We ran PET-OMat-S (machine-learned potential) on AgCu4PdSn2 (space group Pmm2, orthorhombic) and found that its Hill shear modulus is 37.89 GPa, its Young's modulus (Voigt–Reuss–Hill average) is 101.3 GPa, its νH is 0.336, its polycrystalline longitudinal sound velocity is 4.045 km s⁻¹, its speed of sound (shear waves, polycrystal) is 2.009 km s⁻¹ and its Debye temperature from elastic wave velocities is 268.6 K.